{"compound": "zinc-blende GaAs", "space_group": "F-43m, #216", "system": "O_As center, q = +1, defect density 1×10²⁰ cm⁻³, without phonon-carrier scattering", "method": "PBEsol (partly with r2SCAN force constants) + T-matrix and Boltzmann transport", "remark": "the same calculation in r2SCAN missed its lab check on dopants that give free carriers; the defect's scattering is probably a little low", "mean defect-induced phonon scattering rate at 0.5 THz [ns⁻¹]": 0.15, "mean defect-induced phonon scattering rate at 1 THz [ns⁻¹]": 4.2, "mean defect-induced phonon scattering rate at 1.5 THz [ns⁻¹]": 52, "mean defect-induced phonon scattering rate at 2 THz [ns⁻¹]": 49, "mean defect-induced phonon scattering rate at 3 THz [ns⁻¹]": 66, "mean defect-induced phonon scattering rate at 4 THz [ns⁻¹]": 24}
{"compound": "zinc-blende InP", "system": "C_P center, q = -1, defect density 1×10²⁰ cm⁻³, without phonon-carrier scattering", "method": "PBEsol (partly with r2SCAN force constants) + T-matrix and Boltzmann transport", "remark": "the same calculation in r2SCAN missed its lab check on dopants that give free carriers; the defect's scattering is probably a little low", "mean defect-induced phonon scattering rate at 0.5 THz [ns⁻¹]": 0.0069, "mean defect-induced phonon scattering rate at 1 THz [ns⁻¹]": 0.28, "mean defect-induced phonon scattering rate at 1.5 THz [ns⁻¹]": 6.6, "mean defect-induced phonon scattering rate at 2 THz [ns⁻¹]": 42, "mean defect-induced phonon scattering rate at 3 THz [ns⁻¹]": 47}
{"compound": "zinc-blende GaP", "space_group": "F-43m", "system": "Mg on Ga's site, charge -1, no free-carrier scattering, 1e20 defects/cm³", "method": "HSE06 (partly with r2SCAN force constants) + T-matrix and Boltzmann transport", "remark": "the same calculation in r2SCAN missed its lab check on dopants that give free carriers; the defect's scattering is probably a little low", "mean defect-induced phonon scattering rate at 0.5 THz [ns⁻¹]": 0.011, "mean defect-induced phonon scattering rate at 1 THz [ns⁻¹]": 0.19, "mean defect-induced phonon scattering rate at 1.5 THz [ns⁻¹]": 1.1, "mean defect-induced phonon scattering rate at 2 THz [ns⁻¹]": 4.6, "mean defect-induced phonon scattering rate at 3 THz [ns⁻¹]": 28}
{"compound": "c-BN", "system": "P_i center, q = +1, defect density 1×10²⁰ cm⁻³, without phonon-carrier scattering", "method": "HSE06 (partly with r2SCAN force constants) + T-matrix and Boltzmann transport", "remark": "the same calculation in r2SCAN missed its lab check on dopants that give free carriers; the defect's scattering is probably a little low", "mean defect-induced phonon scattering rate at 3 THz [ns⁻¹]": 5.0, "mean defect-induced phonon scattering rate at 4 THz [ns⁻¹]": 27, "mean defect-induced phonon scattering rate at 6 THz [ns⁻¹]": 410, "mean defect-induced phonon scattering rate at 8 THz [ns⁻¹]": 150, "mean defect-induced phonon scattering rate at 12 THz [ns⁻¹]": 220, "mean defect-induced phonon scattering rate at 16 THz [ns⁻¹]": 210}
{"compound": "monoclinic Ga2O3", "system": "Fe_Ga center, Ga(oct) site, charge-neutral, spin S = 5/2, N_def = 1×10²⁶ m⁻³", "method": "HSE06 (partly with r2SCAN force constants) + T-matrix and Boltzmann transport", "remark": "the same calculation in r2SCAN missed its lab check; leaves out scattering by the defect's spin or reorientation; the change in the bonds probably reaches beyond the atoms calculated", "mean defect-induced phonon scattering rate at 1.5 THz [ns⁻¹]": 0.065, "mean defect-induced phonon scattering rate at 2 THz [ns⁻¹]": 0.24, "mean defect-induced phonon scattering rate at 3 THz [ns⁻¹]": 0.66, "mean defect-induced phonon scattering rate at 4 THz [ns⁻¹]": 2.8, "mean defect-induced phonon scattering rate at 6 THz [ns⁻¹]": 3.1}
{"compound": "wurtzite AlN", "space_group": "P63mc, #186", "system": "Gd_Al center, 1 × 10²⁰ neutral defects per cubic centimeter", "method": "PBEsol (partly with r2SCAN force constants) + T-matrix and Boltzmann transport", "remark": "the same calculation in r2SCAN missed its lab check", "mean defect-induced phonon scattering rate at 2 THz [ns⁻¹]": 17, "mean defect-induced phonon scattering rate at 3 THz [ns⁻¹]": 750, "mean defect-induced phonon scattering rate at 4 THz [ns⁻¹]": 140, "mean defect-induced phonon scattering rate at 6 THz [ns⁻¹]": 80, "mean defect-induced phonon scattering rate at 8 THz [ns⁻¹]": 100, "mean defect-induced phonon scattering rate at 12 THz [ns⁻¹]": 76}
{"compound": "diamond cubic Si", "system": "H_i center, q = -1, defect density 1×10²⁰ cm⁻³, without phonon-carrier scattering", "method": "r2SCAN + T-matrix and Boltzmann transport", "remark": "this method missed its lab check on dopants that give free carriers", "mean defect-induced phonon scattering rate at 1 THz [ns⁻¹]": 0.020, "mean defect-induced phonon scattering rate at 1.5 THz [ns⁻¹]": 0.11, "mean defect-induced phonon scattering rate at 2 THz [ns⁻¹]": 0.42, "mean defect-induced phonon scattering rate at 3 THz [ns⁻¹]": 8.6, "mean defect-induced phonon scattering rate at 4 THz [ns⁻¹]": 87, "mean defect-induced phonon scattering rate at 6 THz [ns⁻¹]": 45}
{"compound": "B1 MgO", "system": "Zn_i center, q = +2, defect density 1×10²⁰ cm⁻³, without phonon-carrier scattering", "method": "r2SCAN + T-matrix and Boltzmann transport", "remark": "this method missed its lab check on dopants that give free carriers; the defect's scattering is probably a little low", "mean defect-induced phonon scattering rate at 2 THz [ns⁻¹]": 510, "mean defect-induced phonon scattering rate at 3 THz [ns⁻¹]": 790, "mean defect-induced phonon scattering rate at 4 THz [ns⁻¹]": 350, "mean defect-induced phonon scattering rate at 6 THz [ns⁻¹]": 350, "mean defect-induced phonon scattering rate at 8 THz [ns⁻¹]": 190, "mean defect-induced phonon scattering rate at 12 THz [ns⁻¹]": 310}
{"compound": "rutile GeO2", "system": "O vacancy, q = +2, defect density 1×10²⁰ cm⁻³, without phonon-carrier scattering", "method": "HSE06 (partly with r2SCAN force constants) + T-matrix and Boltzmann transport", "remark": "the same calculation in r2SCAN missed its lab check on dopants that give free carriers; the defect's scattering is probably a little low; a lower structure may have been missed; this charge state may not be the stable one", "mean defect-induced phonon scattering rate at 1.5 THz [ns⁻¹]": 0.56, "mean defect-induced phonon scattering rate at 2 THz [ns⁻¹]": 2.0, "mean defect-induced phonon scattering rate at 3 THz [ns⁻¹]": 13, "mean defect-induced phonon scattering rate at 4 THz [ns⁻¹]": 77, "mean defect-induced phonon scattering rate at 6 THz [ns⁻¹]": 49, "mean defect-induced phonon scattering rate at 8 THz [ns⁻¹]": 95}
{"compound": "zinc-blende BAs", "system": "Cu_i center, q = +1, defect density 1×10²⁰ cm⁻³, without phonon-carrier scattering", "method": "r2SCAN + T-matrix and Boltzmann transport", "remark": "this method missed its lab check on dopants that give free carriers", "mean defect-induced phonon scattering rate at 1.5 THz [ns⁻¹]": 0.44, "mean defect-induced phonon scattering rate at 2 THz [ns⁻¹]": 2.4, "mean defect-induced phonon scattering rate at 3 THz [ns⁻¹]": 190, "mean defect-induced phonon scattering rate at 4 THz [ns⁻¹]": 50, "mean defect-induced phonon scattering rate at 6 THz [ns⁻¹]": 50, "mean defect-induced phonon scattering rate at 8 THz [ns⁻¹]": 35}
{"compound": "ZnInGaO4", "space_group": "R3m", "system": "Mg on Zn's site, ordered model, neutral, 1e20 defects/cm³", "method": "HSE06 (partly with r2SCAN force constants) + T-matrix and Boltzmann transport", "remark": "the same calculation in r2SCAN missed its lab check; the real, disordered material conducts heat much less well", "mean defect-induced phonon scattering rate at 0.5 THz [ns⁻¹]": 0.0022, "mean defect-induced phonon scattering rate at 1 THz [ns⁻¹]": 0.037, "mean defect-induced phonon scattering rate at 1.5 THz [ns⁻¹]": 0.20, "mean defect-induced phonon scattering rate at 2 THz [ns⁻¹]": 0.68, "mean defect-induced phonon scattering rate at 3 THz [ns⁻¹]": 8.7, "mean defect-induced phonon scattering rate at 4 THz [ns⁻¹]": 21}
{"compound": "bixbyite In2O3", "space_group": "Ia-3", "system": "interstitial Mg, charge +2, no free-carrier scattering, 1e20 defects/cm³", "method": "HSE06 (partly with r2SCAN force constants) + T-matrix and Boltzmann transport", "remark": "the same calculation in r2SCAN missed its lab check on dopants that give free carriers; the defect's scattering is probably a little low", "mean defect-induced phonon scattering rate at 0.5 THz [ns⁻¹]": 0.025, "mean defect-induced phonon scattering rate at 1 THz [ns⁻¹]": 0.51, "mean defect-induced phonon scattering rate at 1.5 THz [ns⁻¹]": 3.6, "mean defect-induced phonon scattering rate at 2 THz [ns⁻¹]": 17, "mean defect-induced phonon scattering rate at 3 THz [ns⁻¹]": 110, "mean defect-induced phonon scattering rate at 4 THz [ns⁻¹]": 120}
{"compound": "zinc-blende BP", "space_group": "F-43m, #216", "system": "H_i center, q = -1, defect density 1×10²⁰ cm⁻³, without phonon-carrier scattering", "method": "HSE06 (partly with r2SCAN force constants) + T-matrix and Boltzmann transport", "remark": "the same calculation in r2SCAN missed its lab check on dopants that give free carriers; from a small supercell, whose images affect the defect strongly", "mean defect-induced phonon scattering rate at 1.5 THz [ns⁻¹]": 0.0095, "mean defect-induced phonon scattering rate at 2 THz [ns⁻¹]": 0.031, "mean defect-induced phonon scattering rate at 3 THz [ns⁻¹]": 0.19, "mean defect-induced phonon scattering rate at 4 THz [ns⁻¹]": 0.94, "mean defect-induced phonon scattering rate at 6 THz [ns⁻¹]": 71, "mean defect-induced phonon scattering rate at 8 THz [ns⁻¹]": 93}
{"compound": "4H-SiC", "system": "Na_Si center, 4H phase, k-type Si position, uncharged, 3 unpaired e⁻, defect conc. 1E20/cm3", "method": "PBEsol (partly with r2SCAN force constants) + T-matrix and Boltzmann transport", "remark": "the same calculation in r2SCAN missed its lab check; leaves out scattering by the defect's spin or reorientation; the change in the bonds probably reaches beyond the atoms calculated; from a small supercell, whose images affect the defect strongly", "mean defect-induced phonon scattering rate at 2 THz [ns⁻¹]": 0.85, "mean defect-induced phonon scattering rate at 3 THz [ns⁻¹]": 5.6, "mean defect-induced phonon scattering rate at 4 THz [ns⁻¹]": 41, "mean defect-induced phonon scattering rate at 6 THz [ns⁻¹]": 140, "mean defect-induced phonon scattering rate at 8 THz [ns⁻¹]": 130, "mean defect-induced phonon scattering rate at 12 THz [ns⁻¹]": 130}
{"compound": "α-Al2O3", "system": "Ag_Al center, 1×10²⁰ cm⁻³ defects in the -2 charge state, Ag displaced from the lattice site on relaxation, without phonon–carrier scattering", "method": "PBEsol (partly with r2SCAN force constants) + T-matrix and Boltzmann transport", "remark": "the same calculation in r2SCAN missed its lab check on dopants that give free carriers; the defect's scattering is probably a little low", "mean defect-induced phonon scattering rate at 2 THz [ns⁻¹]": 7.0, "mean defect-induced phonon scattering rate at 3 THz [ns⁻¹]": 67, "mean defect-induced phonon scattering rate at 4 THz [ns⁻¹]": 270, "mean defect-induced phonon scattering rate at 6 THz [ns⁻¹]": 110, "mean defect-induced phonon scattering rate at 8 THz [ns⁻¹]": 160, "mean defect-induced phonon scattering rate at 12 THz [ns⁻¹]": 220}
{"compound": "beta-Si3N4", "system": "O_i center, 1 × 10²⁰ neutral defects per cubic centimeter", "method": "r2SCAN + T-matrix and Boltzmann transport", "remark": "this method missed its lab check; this method makes the pure crystal's conductivity far too high", "mean defect-induced phonon scattering rate at 2 THz [ns⁻¹]": 0.16, "mean defect-induced phonon scattering rate at 3 THz [ns⁻¹]": 2.5, "mean defect-induced phonon scattering rate at 4 THz [ns⁻¹]": 3.4, "mean defect-induced phonon scattering rate at 6 THz [ns⁻¹]": 81, "mean defect-induced phonon scattering rate at 8 THz [ns⁻¹]": 77, "mean defect-induced phonon scattering rate at 12 THz [ns⁻¹]": 74}
{"compound": "diamond-cubic Ge", "system": "F_i center, q = -1, defect density 1×10²⁰ cm⁻³, without phonon-carrier scattering", "method": "HSE06 (partly with r2SCAN force constants) + T-matrix and Boltzmann transport", "remark": "the same calculation in r2SCAN missed its lab check on dopants that give free carriers", "mean defect-induced phonon scattering rate at 0.5 THz [ns⁻¹]": 0.0058, "mean defect-induced phonon scattering rate at 1 THz [ns⁻¹]": 0.12, "mean defect-induced phonon scattering rate at 1.5 THz [ns⁻¹]": 1.3, "mean defect-induced phonon scattering rate at 2 THz [ns⁻¹]": 51, "mean defect-induced phonon scattering rate at 3 THz [ns⁻¹]": 27, "mean defect-induced phonon scattering rate at 4 THz [ns⁻¹]": 8.7}
{"compound": "C", "space_group": "Fd-3m, #227", "system": "Cu_i center, q = +1, defect density 1×10²⁰ cm⁻³, without phonon-carrier scattering", "method": "HSE06 (partly with r2SCAN force constants) + T-matrix and Boltzmann transport", "remark": "the same calculation in r2SCAN missed its lab check on dopants that give free carriers; from a small supercell, whose images affect the defect strongly", "mean defect-induced phonon scattering rate at 4 THz [ns⁻¹]": 120, "mean defect-induced phonon scattering rate at 6 THz [ns⁻¹]": 35, "mean defect-induced phonon scattering rate at 8 THz [ns⁻¹]": 42, "mean defect-induced phonon scattering rate at 12 THz [ns⁻¹]": 130, "mean defect-induced phonon scattering rate at 16 THz [ns⁻¹]": 280, "mean defect-induced phonon scattering rate at 24 THz [ns⁻¹]": 200}
{"compound": "alpha-GaN", "system": "Ni_Ga center, neutral defect with 3 unpaired electrons, concentration 1 × 10²⁰ cm⁻³", "method": "HSE06 (partly with r2SCAN force constants) + T-matrix and Boltzmann transport", "remark": "the same calculation in r2SCAN missed its lab check; leaves out scattering by the defect's spin or reorientation", "mean defect-induced phonon scattering rate at 1 THz [ns⁻¹]": 0.0048, "mean defect-induced phonon scattering rate at 1.5 THz [ns⁻¹]": 0.025, "mean defect-induced phonon scattering rate at 2 THz [ns⁻¹]": 0.082, "mean defect-induced phonon scattering rate at 3 THz [ns⁻¹]": 0.44, "mean defect-induced phonon scattering rate at 4 THz [ns⁻¹]": 1.5, "mean defect-induced phonon scattering rate at 6 THz [ns⁻¹]": 4.0}
{"compound": "wurtzite BeO", "space_group": "P63mc, #186", "system": "Li_i center, q = +1, defect density 1×10²⁰ cm⁻³, without phonon-carrier scattering", "method": "PBEsol (partly with r2SCAN force constants) + T-matrix and Boltzmann transport", "remark": "the same calculation in r2SCAN missed its lab check on dopants that give free carriers; the defect's scattering is probably a little low", "mean defect-induced phonon scattering rate at 3 THz [ns⁻¹]": 0.13, "mean defect-induced phonon scattering rate at 4 THz [ns⁻¹]": 0.44, "mean defect-induced phonon scattering rate at 6 THz [ns⁻¹]": 2.4, "mean defect-induced phonon scattering rate at 8 THz [ns⁻¹]": 8.4, "mean defect-induced phonon scattering rate at 12 THz [ns⁻¹]": 69, "mean defect-induced phonon scattering rate at 16 THz [ns⁻¹]": 96}
{"compound": "cubic InAs", "space_group": "F-43m, #216", "system": "Sb_As center, 1 × 10²⁰ neutral defects per cubic centimeter", "method": "r2SCAN + T-matrix and Boltzmann transport", "remark": "this method missed its lab check; the host's gap nearly or wholly closes in this functional", "mean defect-induced phonon scattering rate at 0.5 THz [ns⁻¹]": 0.017, "mean defect-induced phonon scattering rate at 1 THz [ns⁻¹]": 0.82, "mean defect-induced phonon scattering rate at 1.5 THz [ns⁻¹]": 25, "mean defect-induced phonon scattering rate at 2 THz [ns⁻¹]": 11}
{"compound": "zinc-blende GeSi", "system": "Ca_Ge center, chemically ordered cell, 1E20 defects/cc, each of charge -2, Ca relaxes away from the substitutional site, carrier scattering of phonons omitted", "method": "r2SCAN + T-matrix and Boltzmann transport", "remark": "this method missed its lab check on dopants that give free carriers; the real, disordered material conducts heat much less well; rough, as an atom is too loosely held to be harmonic", "mean defect-induced phonon scattering rate at 0.5 THz [ns⁻¹]": 0.10, "mean defect-induced phonon scattering rate at 1 THz [ns⁻¹]": 1.9, "mean defect-induced phonon scattering rate at 1.5 THz [ns⁻¹]": 22, "mean defect-induced phonon scattering rate at 2 THz [ns⁻¹]": 100, "mean defect-induced phonon scattering rate at 3 THz [ns⁻¹]": 160, "mean defect-induced phonon scattering rate at 4 THz [ns⁻¹]": 130}
{"compound": "zinc-blende AlP", "space_group": "F-43m", "system": "Zr on Al's site, charge +1, no free-carrier scattering, 1e20 defects/cm³", "method": "r2SCAN + T-matrix and Boltzmann transport", "remark": "this method missed its lab check on dopants that give free carriers; the defect's scattering is probably a little low", "mean defect-induced phonon scattering rate at 1 THz [ns⁻¹]": 0.50, "mean defect-induced phonon scattering rate at 1.5 THz [ns⁻¹]": 4.0, "mean defect-induced phonon scattering rate at 2 THz [ns⁻¹]": 34, "mean defect-induced phonon scattering rate at 3 THz [ns⁻¹]": 170, "mean defect-induced phonon scattering rate at 4 THz [ns⁻¹]": 110, "mean defect-induced phonon scattering rate at 6 THz [ns⁻¹]": 77}
{"compound": "wurtzite InN", "system": "As_In center, q = +2, defect density 1×10²⁰ cm⁻³, without phonon-carrier scattering", "method": "r2SCAN + T-matrix and Boltzmann transport", "remark": "this method missed its lab check on dopants that give free carriers; the defect's scattering is probably a little low", "mean defect-induced phonon scattering rate at 0.5 THz [ns⁻¹]": 0.011, "mean defect-induced phonon scattering rate at 1 THz [ns⁻¹]": 0.19, "mean defect-induced phonon scattering rate at 1.5 THz [ns⁻¹]": 1.1, "mean defect-induced phonon scattering rate at 2 THz [ns⁻¹]": 4.4, "mean defect-induced phonon scattering rate at 3 THz [ns⁻¹]": 41, "mean defect-induced phonon scattering rate at 4 THz [ns⁻¹]": 66}
{"compound": "zinc-blende AlAs", "space_group": "F-43m, #216", "system": "O_i center, 1 × 10²⁰ neutral defects per cubic centimeter", "method": "PBEsol (partly with r2SCAN force constants) + T-matrix and Boltzmann transport", "remark": "the same calculation in r2SCAN missed its lab check; from a small supercell, whose images affect the defect strongly; rough, as an atom is too loosely held to be harmonic", "mean defect-induced phonon scattering rate at 0.5 THz [ns⁻¹]": 0.033, "mean defect-induced phonon scattering rate at 1 THz [ns⁻¹]": 0.27, "mean defect-induced phonon scattering rate at 1.5 THz [ns⁻¹]": 2.7, "mean defect-induced phonon scattering rate at 2 THz [ns⁻¹]": 45, "mean defect-induced phonon scattering rate at 3 THz [ns⁻¹]": 46, "mean defect-induced phonon scattering rate at 4 THz [ns⁻¹]": 40}
{"compound": "baddeleyite-type HfO2", "system": "Zr_Hf center, 1 × 10²⁰ neutral defects per cubic centimeter", "method": "HSE06 (partly with r2SCAN force constants) + T-matrix and Boltzmann transport", "remark": "the same calculation in r2SCAN missed its lab check; the host's anharmonic force constants fit less well than usual", "mean defect-induced phonon scattering rate at 1.5 THz [ns⁻¹]": 0.26, "mean defect-induced phonon scattering rate at 2 THz [ns⁻¹]": 0.86, "mean defect-induced phonon scattering rate at 3 THz [ns⁻¹]": 5.9, "mean defect-induced phonon scattering rate at 4 THz [ns⁻¹]": 23, "mean defect-induced phonon scattering rate at 6 THz [ns⁻¹]": 36, "mean defect-induced phonon scattering rate at 8 THz [ns⁻¹]": 49}
{"compound": "zinc-blende ZnSe", "space_group": "F-43m", "system": "B on Zn's site, charge +1, no free-carrier scattering, 1e20 defects/cm³", "method": "r2SCAN + T-matrix and Boltzmann transport", "remark": "this method missed its lab check on dopants that give free carriers; the defect's scattering is probably a little low", "mean defect-induced phonon scattering rate at 0.5 THz [ns⁻¹]": 0.034, "mean defect-induced phonon scattering rate at 1 THz [ns⁻¹]": 0.80, "mean defect-induced phonon scattering rate at 1.5 THz [ns⁻¹]": 7.6, "mean defect-induced phonon scattering rate at 2 THz [ns⁻¹]": 31, "mean defect-induced phonon scattering rate at 3 THz [ns⁻¹]": 73}